Simulation summary

According to HSE06 hybrid DFT, the (100) Cd₄HgSe₅ surface in I-4m2 (6.5 Å thin film) has an average distance from each atom to its closest neighbor of 2.608 Å, a separation of the film's two opposite outermost atomic planes of 4.726 Å and a smallest interatomic separation of 2.586 Å. According to r2SCAN meta-GGA, the (010) Mg₂NiGa₃ surface in Cmcm (4.2 Å thin film) has an average distance from each atom to its closest neighbor of 2.572 Å, a separation of the film's two opposite outermost atomic planes of 2.893 Å and a smallest interatomic separation of 2.311 Å. According to r2SCAN meta-GGA, the (101) Sc₅Ni₄Zn surface in P4/mmm (12.4 Å thin film) has an average distance from each atom to its closest neighbor of 2.647 Å, a separation of the film's two opposite outermost atomic planes of 11.81 Å and a smallest interatomic separation of 2.517 Å. At the r2SCAN meta-GGA level, the (11-20) In₅NAs₃Sb surface in R3m (4.2 Å thin film) shows an average distance from each atom to its closest neighbor of 2.463 Å, a separation of the film's two opposite outermost atomic planes of 3.354 Å and a smallest interatomic separation of 2.082 Å. According to DFT (PBEsol), a (110) film of CaYIr (about 7 Å thick, with La for the outermost Ca) has an average distance from each atom to its closest neighbor of 2.837 Å, a thickness between the outermost atoms of 5.200 Å and a distance from a substituted site to the nearest host atom in the film of 2.910 Å. According to r2SCAN meta-GGA, the (100) Sc₄RuCo surface in I422 (12.5 Å thin film) has an average distance from each atom to its closest neighbor of 2.490 Å, a separation of the film's two opposite outermost atomic planes of 11.18 Å and a smallest interatomic separation of 2.414 Å. At the r2SCAN meta-GGA level, the (11-20) Zr₄InC₂S surface in P-6m2 (5.0 Å thin film) shows an average distance from each atom to its closest neighbor of 2.369 Å, a separation of the film's two opposite outermost atomic planes of 3.901 Å and a smallest interatomic separation of 2.163 Å. At the DFT (PBEsol) level, a (100)-oriented slab of Y₄ScSb₅ (~14 Å slab cut parallel to {310} of the cubic parent structure, with La occupying the outermost Y sites) shows an average distance from each atom to its closest neighbor of 2.954 Å, a thickness between the outermost atoms of 13.72 Å and a distance from a substituted site to the nearest host atom in the film of 3.034 Å. According to r2SCAN meta-GGA, the (010) Ag₂GeS₃ surface in P2₁/c (9.7 Å thin film) has an average distance from each atom to its closest neighbor of 2.284 Å, a separation of the film's two opposite outermost atomic planes of 8.082 Å and a smallest interatomic separation of 2.113 Å. According to r2SCAN meta-GGA, the (001) HfVO₄ surface in P2₁/c (9.7 Å thin film) has an average distance from each atom to its closest neighbor of 1.870 Å, a separation of the film's two opposite outermost atomic planes of 9.348 Å and a smallest interatomic separation of 1.711 Å. According to DFT (PBEsol), the (10-10) TiFeP surface in P-62m (20.4 Å thin film) has an average distance from each atom to its closest neighbor of 2.341 Å, a separation of the film's two opposite outermost atomic planes of 19.37 Å and a smallest interatomic separation of 2.237 Å. At the r2SCAN meta-GGA level, the (010) surface of V3C2 in Cmcm (9.3 Å film) shows an average distance from each atom to its closest neighbor of 1.973 Å, a separation of the film's two opposite outermost atomic planes of 8.335 Å and a smallest interatomic separation of 1.917 Å. According to r2SCAN meta-GGA, the (11-20) NbWSi₂C₄ surface in P3m1 (4.7 Å thin film) has an average distance from each atom to its closest neighbor of 1.890 Å, a separation of the film's two opposite outermost atomic planes of 3.462 Å and a smallest interatomic separation of 1.769 Å. At the DFT (PBEsol) level, the (11-20) MgPb₃S₂Se₂ surface in R3m (8.2 Å thin film) shows an average distance from each atom to its closest neighbor of 2.671 Å, a separation of the film's two opposite outermost atomic planes of 6.614 Å and a smallest interatomic separation of 2.458 Å. At the r2SCAN meta-GGA level, the (11-20) Ba₂AuN surface in R3m (6.0 Å thin film) shows an average distance from each atom to its closest neighbor of 2.596 Å, a separation of the film's two opposite outermost atomic planes of 4.278 Å and a smallest interatomic separation of 2.375 Å. At the r2SCAN meta-GGA level, the (11-20) MgCrF₆ surface in P312 (7.2 Å thin film) shows an average distance from each atom to its closest neighbor of 1.797 Å, a separation of the film's two opposite outermost atomic planes of 7.473 Å and a smallest interatomic separation of 1.680 Å.